## monoclinic Sr₄PSe₂ in P2₁/m, #11, substitutional Sb on the P site (Sb_P), 1/4 substitution
HSE06 results
substitution energy: -0.30 eV

## trigonal W₂TaN₃ in P3m1, #156, neutral vacant N site (Va_N) (site 4 of 6), 48-atom simulation cell
r2SCAN results
DOS near EF (about ±0.4 eV): 0.520 states/eV per atom

## rhombohedral Ir₃Ca₂Si in R3̄m, #166, neutral vacant Ir site (Va_Ir), 24-atom simulation cell
r2SCAN results
average outward relaxation of the first-neighbor shell around the defect: 0.010 Å
largest displacement magnitude among host-lattice atoms: 0.132 Å

## rhombohedral Al₂Zr₂Si₂C₅ in R3̄m, #166
HSE06 results
DOS near EF (about ±0.4 eV): 0.104 states/eV per atom

## (101̄1)-oriented hexagonal VB₂ surface, 15.6 Å thick film
r2SCAN results
surface energy σ: 2.15 J/m^2

## monoclinic MoTiSeTe₃ in C2/m, #12, 2D sheet, 1 layer thick
LDA results
remark: doubtful: it includes the strain energy of another functional's geometry
E_f: -0.41 eV/atom

## (101)-oriented tetragonal MoNb₄Ge₃ surface in I4/mcm, #140, 11.3 Å thick film
PBEsol results
DOS near EF (about ±0.2 eV): 0.552 states/eV per atom

## RbBi2 in Fd-3m
WC results
remark: doubtful: the k-mesh, or the interpolation on it, may be too coarse
DOS near EF (about ±0.4 eV): 0.366 states/eV per atom